Computed values

LAK ΔSCF on r²SCAN geometries run on amorphous HfO2 layer between (001)-oriented TiN electrodes with an additional 5.2 oxygen atoms per square nanometre, Hf atom (bonded to 5 O at 1.88 to 2.15 Å; bonded to the added O; 3.4 Å into the amorphous HfO2 from the electrode's outer plane) at interstitial O (4.3 Å into the amorphous HfO2 from the electrode's outer plane) in a stack (remark: atoms' shifts narrowly missed their lab check; one small model of the interface; the stack has a lower, rebuilt form; includes a wider rearrangement of the stack; atoms move off their sites; the oxide's binding energies are probably too high) finished: Hf 4f binding energy relative to gas-phase HfF4 (solid referenced to the Fermi level, gas to the vacuum level) = -9.30 eV